DFT results

Q: What does DFT-PBEsol give for MoAs2 (space group C2/m) (started as C2/m)?
A: The elastic Debye temperature is 442.0 K.

Task: estimate the MACE-MPA-0 (machine-learned potential) result for CaIn2O4 (space group P21/m).
Answer: elastic Debye temperature 364.6 K

Task: estimate the DFT-PBEsol result for TaIr (space group I41/amd).
Answer: elastic Debye temperature 300.3 K

Task: estimate the DFT-PBEsol result for Na2RbS6Sc3 (space group Cm).
Answer: elastic Debye temperature 361.0 K

Q: What does DFT-PBEsol give for Cs2RbI3 (space group P-3m1)?
A: The elastic Debye temperature is 98.19 K.

Task: estimate the DFT-PBEsol result for GaInN4Sc2 (space group P2/m).
Answer: elastic Debye temperature 610.5 K

Q: What does DFT-PBEsol give for Cd3HgS7Zn3 (space group R3m)?
A: The elastic Debye temperature is 246.5 K.

Q: What does GAM give for Al5AsP2Sb2 (space group I-4m2)?
A: The elastic Debye temperature is 384.4 K.

Task: estimate the DFT-PBEsol result for Ca3I2MgNP (space group Pm).
Answer: elastic Debye temperature 296.0 K and hole mass (harmonic mean over directions) 0.779 m_e

Q: What does DFT-PBEsol give for Ga2LaZn (space group P4/mmm)?
A: The elastic Debye temperature is 289.5 K.

Task: estimate the DFT-PBEsol result for MoZn5 (space group Cmmm).
Answer: elastic Debye temperature 386.5 K

Task: estimate the DFT-PBEsol result for AsBiLa2 (space group R-3m).
Answer: elastic Debye temperature 223.0 K

Task: estimate the DFT-PBEsol result for BiLi3S4 (space group I-42m).
Answer: elastic Debye temperature 212.9 K

Q: What does DFT-PBEsol give for CuInO4Si (space group Imma)?
A: The elastic Debye temperature is 441.3 K.

Q: What does DFT-PBEsol give for BiI3Zn3 (space group Pm)?
A: The elastic Debye temperature is 133.5 K.

Q: What does hybrid DFT (HSE06) give for AuIn2Zr (space group P4/mmm)?
A: The elastic Debye temperature is 262.7 K.

Q: What does DFT-PBEsol give for Au5Ni (space group Cmmm)?
A: The elastic Debye temperature is 164.2 K.

Q: What does DFT (LDA) give for Sc2SnSb (space group R-3m)?
A: The elastic Debye temperature is 245.0 K.

Task: estimate the hybrid DFT (HSE06) result for BaSnWO6 (space group P312).
Answer: elastic Debye temperature 323.4 K

Q: What does DFT-PBEsol give for HfMoRuTa (space group P4mm)?
A: The elastic Debye temperature is 329.1 K.

Task: estimate the PET-MAD-S 1.6+D3(BJ) (machine-learned potential) result for Al5As3PSb (space group Imm2).
Answer: elastic Debye temperature 374.4 K

Q: What does DFT-PBEsol give for CuPt2Sc (space group I4/mmm)?
A: The elastic Debye temperature is 317.6 K.

Task: estimate the DFT-PBEsol result for Cu2ScZr (space group P4mm).
Answer: elastic Debye temperature 345.2 K

Task: estimate the DFT-PBEsol result for AsNbSb2Ta2 (space group Amm2).
Answer: elastic Debye temperature 346.0 K